r2SCAN gives VNiRh2 (P4/mmm) a bulk resistivity times mean free path along the axis where the product is largest of 15.1 ×10⁻¹⁶ Ω m² and a charge-current spin polarization Pj of -38 %.
r2SCAN gives Zr3VRu4 (P4/mmm) a bulk resistivity times mean free path along the axis where the product is largest of 27.4 ×10⁻¹⁶ Ω m².
r2SCAN gives V2Ni2Ga (Cmmm) a bulk resistivity times mean free path along the axis where the product is largest of 24.2 ×10⁻¹⁶ Ω m².
r2SCAN predicts that Y3Ag4Si4 (Immm) has a bulk resistivity times mean free path along the axis where the product is largest of 42.8 ×10⁻¹⁶ Ω m².
r2SCAN predicts that Sc5CoAu2 (Pbam) has a bulk resistivity times mean free path along the axis where the product is largest of 39.1 ×10⁻¹⁶ Ω m².
r²SCAN+rVV10 predicts that NbV3Se2S6 (Pmm2) has a bulk resistivity times mean free path along the axis where the product is largest of 416 ×10⁻¹⁶ Ω m² and a charge-current spin polarization Pj of 12 %.
r2SCAN predicts that Sc3Cu2 (P4/mmm) has a bulk resistivity times mean free path along the axis where the product is largest of 81.1 ×10⁻¹⁶ Ω m².
r2SCAN predicts that Pd4Cu3Al2 (P-3m1) has a bulk resistivity times mean free path along the axis where the product is largest of 30.2 ×10⁻¹⁶ Ω m².
r²SCAN+U gives CuPtAsO6 (C2/c) a bulk resistivity times mean free path along the axis where the product is largest of 66.4 ×10⁻¹⁶ Ω m² and a charge-current spin polarization Pj of -100 %.
r2SCAN gives La2Ga3 (Cmce) a bulk resistivity times mean free path along the axis where the product is largest of 55.3 ×10⁻¹⁶ Ω m².
r2SCAN predicts that Ca2PdPt3Si4 (P-4m2) has a bulk resistivity times mean free path along the axis where the product is largest of 58.1 ×10⁻¹⁶ Ω m².
r2SCAN predicts that Sr2Pt6BP (R-3m) has a bulk resistivity times mean free path along the axis where the product is largest of 24.3 ×10⁻¹⁶ Ω m².
r2SCAN predicts that Nb3V4W2 (P-3m1) has a bulk resistivity times mean free path along the axis where the product is largest of 9.51 ×10⁻¹⁶ Ω m².
r2SCAN gives Ti2CoB2 (Cmmm) a bulk resistivity times mean free path along the axis where the product is largest of 26.4 ×10⁻¹⁶ Ω m² and a charge-current spin polarization Pj of 41 %.
r2SCAN predicts that Ca2Cu7Zn3 (P2/m) has a bulk resistivity times mean free path along the axis where the product is largest of 14.2 ×10⁻¹⁶ Ω m².
r2SCAN gives V4Ga2CN (P-3m1) a bulk resistivity times mean free path along the axis where the product is largest of 50.0 ×10⁻¹⁶ Ω m².